Computed values

1. SiO2 in R-3, Ga substituting for Si, 1 in 12: HSE06 calculated largest spacing between adjacent energy levels near the Fermi level 5.371 eV, calculated HOMO-LUMO gap 1.696 eV, cell spin magnetic moment 1 μB, maximum local spin moment 0.466 μB; vs experiment: undoped SiO2 (hexagonal, P3121): band gap = 8.9 eV (direct)